{"compound": "B5Al3PSb7", "space_group": "Pmm2, no. 25", "system": "uniaxial [100] strain of -0.8%", "method": "DFT-PBEsol", "DOS near EF (about ±0.4 eV) [states/eV per atom]": 0.112, "strain energy [meV per atom]": 0.374, "uniaxial tensile stress (negative in compression) [GPa]": -0.660}
{"compound": "Ca2PbI6", "space_group": "P-31m, no. 162", "method": "PBEsol+D3(BJ)", "C13 [GPa]": 14.84, "C33 [GPa]": 32.52, "C44 [GPa]": 12.21, "Hill-averaged Poisson ratio": 0.288}
{"compound": "C12H12I4CuN2", "space_group": "P-1, no. 2", "method": "BEEF-vdW", "remark": "doubtful: a missing or small moment may come from starting with too little spin, or none", "DOS near EF (about ±0.4 eV) [states/eV per atom]": 0.148}
{"compound": "VMoPt14", "space_group": "Imm2, no. 44", "method": "r²SCAN+rVV10", "DOS near EF (about ±0.4 eV) [states/eV per atom]": 1.217}